First-principles data

single Rh adatom at a B-type step on Rh(111) with In in every other edge site by PBEsol (remark: the adatom is metastable, as it's lower once it enters or rearranges the surface; the added element's arrangement is assumed) => distance to the closest Rh atom at the foot of the step 2.50 Å, QTAIM charge at the foot of the step -0.10 e, magnitude of the Hirshfeld-partitioned spin moment at the step foot 0.00 μ_B
isolated Rh adatom on 2 ML of pseudomorphic Rh on Ir(111) by PBEsol (remark: functionals disagree on its spin; the added element's arrangement is assumed) => nearest-neighbor Rh distance at the saddle point of the minimum-barrier hop 2.38 Å, adatom z coordinate at the saddle point of the easiest hop, with the clean surface's topmost atom at z = 0 1.85 Å, Bader charge at the saddle point of the lowest-barrier hop 0.02 e, magnitude of the adatom's Hirshfeld magnetic moment (spin only) at the easiest hop's transition state 0.40 μ_B
single Co adatom on one layer of pseudomorphic Rh on Ru(0001) by r2SCAN+rVV10 (remark: the added element's arrangement is assumed) => nearest-neighbor Rh distance at the saddle point of the minimum-barrier hop 2.37 Å, adatom z coordinate at the saddle point of the easiest hop, with the clean surface's topmost atom at z = 0 1.90 Å, Bader charge at the saddle point of the lowest-barrier hop 0.36 e, magnitude of the adatom's Hirshfeld magnetic moment (spin only) at the easiest hop's transition state 2.34 μ_B